Simulation summary

PBEsol on r2SCAN geometries predicts that one impact of a neutral 50 eV Ar atom on free sheet of graphene (incident at 75° from the normal, on a line that passes 1.77 Å from C at the top and 1.39 Å from C at the top, slab at 0 K, at the moment of the greatest force on the projectile) (remark: not checked against measurements; one trajectory, not a mean) has a potential energy (relative to the slab at rest and the projectile far away) of 2.87 eV. RPBE on r2SCAN geometries predicts that one impact of a neutral 35 eV Ar atom on bare MgO(100) (incident along the normal, aimed at a point 0.1 Å from the highest Mg atom, on a line that passes 0.10 Å from Mg at the top and 0.09 Å from O 2.1 Å below the top, slab at 0 K, at the moment of the greatest force on the projectile) (remark: not checked against measurements; one trajectory, not a mean) has a potential energy (relative to the slab at rest and the projectile far away) of 16.22 eV. r2SCAN+rVV10 on r2SCAN geometries predicts that one impact of a neutral 25 eV Ar atom on adsorbate-free TiN(100) (incident along the normal, aimed at a point 0.1 Å from the highest Ti atom, on a line that passes 0.10 Å from Ti 0.2 Å below the top and 0.10 Å from N 2.2 Å below the top, slab at 0 K, at the moment of the greatest force on the projectile) (remark: not checked against measurements; one trajectory, not a mean) has a potential energy (relative to the slab at rest and the projectile far away) of 15.59 eV. DFT (r2SCAN) gives one impact of a neutral 25 eV Ar atom on alpha-cristobalite SiO$_{2}$ (101) (chlorine coverage: 4.9 atoms/nm²) (0° incidence (along the normal), aimed 0.1 Å from the top Si atom, passing an Cl 1.9 Å above the top at 0.79 Å and an Si at the top at 0.10 Å, slab temperature 0 K, at the time the force on the projectile peaks) (remark: not checked against measurements; one trajectory, not a mean) a potential energy (relative to the slab at rest and the projectile far away) of 10.70 eV. PBEsol on r2SCAN geometries gives one impact of a neutral 50 eV Ar atom on clean Cu(111) surface (incidence angle 75° from the surface normal, impact parameters 1.76 and 1.16 Å to two top-layer Cu atoms, slab at 0 K, at peak force on the projectile) (remark: not checked against measurements; one trajectory, not a mean) a potential energy (relative to the slab at rest and the projectile far away) of 3.61 eV. r2SCAN+rVV10 on r2SCAN geometries predicts that one impact of a neutral 25 eV Ar atom on β polymorph of Si$_{3}$N$_{4}$ with 6.0 NH$_{2}$ and 6.0 NH per nm² on its (0001) facet (incident along the normal, aimed at a point 0.1 Å from the highest Si atom, on a line that passes 0.52 Å from H 0.9 Å above the top and 0.98 Å from N at the top, slab at 0 K, at the moment of the greatest force on the projectile) (remark: not checked against measurements; one trajectory, not a mean) has a potential energy (relative to the slab at rest and the projectile far away) of 14.84 eV. RPBE on r2SCAN geometries gives one impact of a neutral 50 eV Ar atom on bare amorphous Al2O3 (incident along the normal, on a line that passes 0.79 Å from O 0.6 Å below the top and 0.88 Å from Al 1.2 Å below the top, slab at 0 K, at the moment of the greatest force on the projectile) (remark: not checked against measurements; one trajectory, not a mean; a learned potential made the glass) a potential energy (relative to the slab at rest and the projectile far away) of 22.29 eV. DFT (r2SCAN) gives one impact of a neutral 35 eV Ar atom on p(2×1)-O/Mo(110) with O at 0.5 ML in 3-fold hollow sites (along the surface normal, aimed 0.1 Å off the outermost atom (O), line of flight 0.10 Å from O located 1.1 Å above the top and 1.65 Å from Mo at the top, substrate at 0 K, at maximum projectile force) (remark: not checked against measurements; one trajectory, not a mean) a potential energy (relative to the slab at rest and the projectile far away) of 16.58 eV. DFT (r2SCAN) gives one impact of a neutral 25 eV Kr atom on F-passivated 2×1 Si(100) surface with each dimer atom capped by a single F (0° incidence (along the normal), aimed 0.1 Å from the top Si atom, passing an F 1.5 Å above the top at 0.59 Å and an Si at the top at 0.10 Å, slab temperature 0 K, at the time the force on the projectile peaks) (remark: not checked against measurements; one trajectory, not a mean) a potential energy (relative to the slab at rest and the projectile far away) of 5.66 eV. r2SCAN+rVV10 on r2SCAN geometries predicts that one impact of a neutral 15 eV Ar atom on adsorbate-free buckled-dimer Ge(100)-p(2×2) surface (normal incidence, aimed at a point 0.1 Å from the middle of the widest gap between the top atoms, trajectory passing 1.88 Å from a Ge atom 1.6 Å below the top and 0.26 Å from a Ge atom 3.0 Å below the top, slab at 0 K, at peak force on the projectile) (remark: not checked against measurements; one trajectory, not a mean) has a potential energy (relative to the slab at rest and the projectile far away) of 10.59 eV. RPBE on r2SCAN geometries gives one impact of a neutral 35 eV Ar atom on clean W(110) surface (normal incidence, aimed at a point 0.1 Å from the middle of the widest gap between the top atoms, trajectory passing 1.57 Å and 1.73 Å from two topmost W atoms, slab at 0 K, at peak force on the projectile) (remark: not checked against measurements; one trajectory, not a mean) a potential energy (relative to the slab at rest and the projectile far away) of 17.09 eV. RPBE on r2SCAN geometries predicts that one impact of a neutral 25 eV C atom on clean monoclinic HfO$_{2}$($\bar{1}$11) surface (incidence along the surface normal, lateral distance 0.80 Å to the O atom 1.2 Å below the top and 1.59 Å to the Hf atom 1.2 Å below the top, slab temperature 0 K, at peak projectile force) (remark: not checked against measurements; one trajectory, not a mean) has a potential energy (relative to the slab at rest and the projectile far away) of 9.80 eV. PBEsol on r2SCAN geometries predicts that one impact of a neutral 25 eV N atom on 1L-MoS$_{2}$ (incidence along the surface normal, lateral distance 1.44 Å to one S at the top and 1.89 Å to another S at the top, slab temperature 0 K, at peak projectile force) (remark: not checked against measurements; one trajectory, not a mean) has a potential energy (relative to the slab at rest and the projectile far away) of 2.29 eV. RPBE on r2SCAN geometries gives one impact of a neutral 35 eV Ar atom on GaN(0001) with θ(Cl) = 3/4 ML, 1 ML being one per top Ga (along the surface normal, aimed 0.1 Å off the outermost atom (Cl), line of flight 0.13 Å from Cl located 2.1 Å above the top and 0.40 Å from Ga at the top, substrate at 0 K, at maximum projectile force) (remark: not checked against measurements; one trajectory, not a mean) a potential energy (relative to the slab at rest and the projectile far away) of 18.63 eV. RPBE on r2SCAN geometries predicts that one impact of a neutral 15 eV Ar atom on bare amorphous InGaZnO4 (incident along the normal, aimed at a point 0.1 Å from the middle of the widest gap between the top atoms, on a line that passes 1.13 Å from O 1.8 Å below the top and 1.83 Å from Zn 2.4 Å below the top, slab at 0 K, at the moment of the greatest force on the projectile) (remark: not checked against measurements; one trajectory, not a mean; a learned potential made the glass) has a potential energy (relative to the slab at rest and the projectile far away) of 4.06 eV.